Calculated properties

Calculations on ABC-type thermal ALD of Ir on Ir(111) (A = Ir(CH2CHCH2)(CO)3, B = O2, C = NH3) (doses: 10 Pa for 2 s then 100 Pa for 10 s then 100 Pa for 10 s, with 5 s purges) with a mean-field microkinetic model on optB88-vdW//rev-vdW-DF2 (worse than guessing on published processes) (remark: this model missed its lab check; the model has no sink for the precursor's carbon, so any that stays limits growth; no sign that the precursor is stable; near this end, growth that counts as self-limited may still rise with the dose) yield a top of the ALD temperature window over a 50 to 400 °C sweep of 250 °C.
With a mean-field microkinetic model on r²SCAN+rVV10//rev-vdW-DF2 (worse than guessing on published processes), we obtain for thermal ALD of Pt on Pt(111) using Pt(CH2CHCH2)2 and N2H4 (doses: 10 Pa for 2 s then 100 Pa for 10 s, with 5 s purges) (remark: this model missed its lab check; the precursor already loosens a ligand as it lands; the model has no sink for the precursor's carbon, so any that stays limits growth; no sign that the precursor is stable; near this end, growth that counts as self-limited may still rise with the dose) a top of the ALD temperature window over a 50 to 400 °C sweep of 400 °C.
Calculations on ABC-type thermal ALD of W on W(110) (A = WOCl4, B = CH3CH2I, C = H2) (doses: 10 Pa for 2 s then 100 Pa for 10 s then 100 Pa for 10 s, with 5 s purges) with a mean-field microkinetic model on RPBE//rev-vdW-DF2 (worse than guessing on published processes) (remark: this model missed its lab check; near this end, etching may be this functional's error) yield a top of the ALD temperature window over a 50 to 400 °C sweep of 350 °C.